orthorhombic KSrCrO4 (potassium strontium chromium oxide) in Pnma | r²SCAN+U shifted to the HSE06 gap | calculated onset–gap separation (E_onset − E_gap): 0.15 eV | direct absorption edge (α = 10 μm⁻¹): 4.06 eV | direct absorption coefficient at 589 nm: 0.0070 per μm | ideal PCE at 0.5 μm absorber thickness (direct transitions only): 11.2 %
monoclinic V-Rh-Pt compound V2Rh3Pt3 in Pm | r²SCAN | formation energy: -0.48 eV/atom
CaCoTeO5 in C2/c | r²SCAN+U | conduction-band effective mass: 0.50 mₑ
cubic Sc-Ni-Pt-Al compound ScNiPtAl in F-43m | r²SCAN | L* (CIELAB colour): 71 | redness (a*): 12 | b* value: 3 | CIELAB chroma C*: 12
orthorhombic Zr-Mn-Ga compound Zr4MnGa3 in Pmm2 | r²SCAN | Drude plasma energy ħΩ_p: 2.61 eV | Fermi velocity v_F (rms): 2.86 ×10⁵ m/s | bulk resistivity × electron mean free path: 22.8 ×10⁻¹⁶ Ω m² | smallest principal plasma frequency: 0.69 eV | ħω_p (max): 3.38 eV | resistivity scaling figure of merit ρλ for the best axis: 13.6 ×10⁻¹⁶ Ω m²
YPd5Ge in P4/mmm | r²SCAN | mean atoms-in-molecules (AIM) basin volume for Y: 13.2 Å3 | mean atoms-in-molecules (AIM) basin volume for Pd: 18.3 Å3 | mean atoms-in-molecules (AIM) basin volume for Ge: 12.8 Å3
C6H10Cu4I4N8S2 in P-1 | r²SCAN+rVV10 | electron effective mass m_e* (16° off the b-axis): 6.6 mₑ | m_e* (16° from [001]): 18 mₑ | m_e* (15° from a*): 36 mₑ
monoclinic RaNaBS3 in C2/m | r²SCAN with spin–orbit coupling | valence-band spin splitting: 0.00 meV | α (VB spin splitting): 0.00 eV Å | CB spin splitting: 0.00 meV | CB spin-splitting coefficient α: 0.00 eV Å